According to r2SCAN+rVV10, I4/mmm In(101) deposited on I4/mcm TlInTe₂(110) has a minimum interfacial distance of 3.15 Å and an interface dipole Δ of 0.0674 eV.
At the r2SCAN+rVV10 level, Pm-3m PrCd(110) deposited on Fm-3m KF(100), fit 2 shows a minimum interfacial distance of 2.53 Å and an interface dipole Δ of 3.30 eV.
According to r2SCAN+rVV10, P-6m2 WC(11-20) on P-3m1 Ag2BaS2(0001), fit 2 has a minimum interfacial distance of 2.16 Å and an interface dipole Δ of 1.04 eV.
At the r2SCAN+rVV10 level, Pm-3m TbHg(110) deposited on C2/m Lu₂Si₂O₇(110) shows a minimum interfacial distance of 2.25 Å and an interface dipole Δ of 0.560 eV.
According to r2SCAN+rVV10, Im-3m Nb(110) deposited on F-43m ZnTe(110) has a minimum interfacial distance of 2.63 Å and an interface dipole Δ of 0.567 eV.
At the r2SCAN+rVV10 level, F-43m GaP(100) deposited on Fd-3m La₂Sn₂O₇(100) shows a minimum interfacial distance of 1.89 Å.
At the r2SCAN+rVV10 level, I4/mmm Mn₂Au(001) deposited on P4/nmm BaHBr(001) shows a minimum interfacial distance of 2.80 Å and an interface dipole Δ of 0.542 eV.
At the r2SCAN+rVV10 level, P6₃/mmc Hf(10-10) deposited on Fd-3m C(100) shows a minimum interfacial distance of 2.30 Å and an interface dipole Δ of -0.823 eV.
At the r2SCAN+rVV10 level, Pmmn Cu3Sn(100) on R-3c ScBO3(10-11) shows a minimum interfacial distance of 2.21 Å and an interface dipole Δ of 0.590 eV.
According to r2SCAN+rVV10, P-3m1 Ta₂C(0001) deposited on I4/mmm Sr₃Ti₂O₇(001) has a minimum interfacial distance of 1.99 Å and an interface dipole Δ of 3.81 eV.
According to r2SCAN+rVV10, Fm-3m NiSi₂(110) deposited on P4/nmm WO₃(001) has a minimum interfacial distance of 1.62 Å and an interface dipole Δ of -1.21 eV.
According to r2SCAN+rVV10, Pm-3m RuAl(110) deposited on R3c BiAlO₃(11-20) has a minimum interfacial distance of 1.76 Å.
According to r2SCAN+rVV10, Fm-3m Au(111) deposited on R3m InGaZnO₄(11-20) has a minimum interfacial distance of 2.46 Å and an interface dipole Δ of 0.101 eV.
At the r2SCAN+rVV10 level, Cc Cu2SiS3(010) on I-42d SiO2(100) shows a minimum interfacial distance of 1.62 Å.
At the r2SCAN+rVV10 level, P-6m2 WC(10-10) deposited on Immm LiC(101), fit 3 shows a minimum interfacial distance of 2.58 Å and an interface dipole Δ of 0.361 eV.
At the r2SCAN+rVV10 level, P-6m2 WC(10-10) deposited on P2₁/c TaON(11-1) shows a minimum interfacial distance of 1.45 Å and an interface dipole Δ of 0.643 eV.
At the r2SCAN+rVV10 level, Pmmn CuTe(001) on P-3m1 CaCd2Sb2(0001) shows a minimum interfacial distance of 3.04 Å and an interface dipole Δ of 0.285 eV.
According to r2SCAN+rVV10, P4/mmm FePd(100) on R-3m Ba3P2O8(01-15), fit 2 has a minimum interfacial distance of 2.05 Å and an interface dipole Δ of 1.27 eV.
According to r2SCAN+rVV10, I4₁/amd Zr₉S₂(101) deposited on R-3 ZnSnF₆(01-12) has a minimum interfacial distance of 2.03 Å and an interface dipole Δ of -2.37 eV.
At the r2SCAN+rVV10 level, Fm-3m Al(100) deposited on Cmcm CaSO₄(010) shows a minimum interfacial distance of 2.48 Å and an interface dipole Δ of 0.505 eV.
At the r2SCAN+rVV10 level, P63/mmc C(0001) on P63/mmc Li3P(0001) shows a minimum interfacial distance of 2.94 Å and an interface dipole Δ of 1.08 eV.
At the r2SCAN+rVV10 level, P-3m1 Zr₅Te₆(10-11) deposited on F-43m CdS(110) shows a minimum interfacial distance of 2.51 Å and an interface dipole Δ of -0.374 eV.
At the r2SCAN+rVV10 level, Fm-3m TaC(100) on I41/amd BaCu2O2(112) shows a minimum interfacial distance of 1.92 Å and an interface dipole Δ of -0.341 eV.
At the r2SCAN+rVV10 level, Im-3m W(100) deposited on Imm2 SrSi₆N₈(100), fit 3 shows a minimum interfacial distance of 1.91 Å and an interface dipole Δ of -0.229 eV.
At the r2SCAN+rVV10 level, Cmcm TiSi2(021) on P63/m LaBr3(10-10) shows a minimum interfacial distance of 2.69 Å and an interface dipole Δ of 0.295 eV.
According to r2SCAN+rVV10, P6₃/mmc Tl(0001) deposited on I4₁/a HfGeO₄(112) has a minimum interfacial distance of 2.48 Å and an interface dipole Δ of -1.62 eV.
According to r2SCAN+rVV10, Fm-3m Ag(110) deposited on Fm-3m HfO₂(110) has a minimum interfacial distance of 2.38 Å and an interface dipole Δ of 0.720 eV.
According to r2SCAN+rVV10, P6₃/mmc PtSn(10-11) deposited on R-3m TlErS₂(0001) has a minimum interfacial distance of 2.74 Å and an interface dipole Δ of 0.819 eV.
At the r2SCAN+rVV10 level, Pm-3n Mo₃Ga(110) deposited on Pnma Sr₃GeO(100) shows a minimum interfacial distance of 2.18 Å and an interface dipole Δ of 2.04 eV.
According to r2SCAN+rVV10, R3m NiS(11-20) on P21/m HfS3(001), fit 2 has a minimum interfacial distance of 3.23 Å and an interface dipole Δ of 0.173 eV.
At the r2SCAN+rVV10 level, Fm-3m ThSe(100) deposited on Amm2 KNbO₃(100) shows a minimum interfacial distance of 2.11 Å and an interface dipole Δ of 0.871 eV.
According to r2SCAN+rVV10, Fm-3m Ni(111) on R-3c Ga2O3(0001) has a minimum interfacial distance of 2.46 Å and an interface dipole Δ of -0.0444 eV.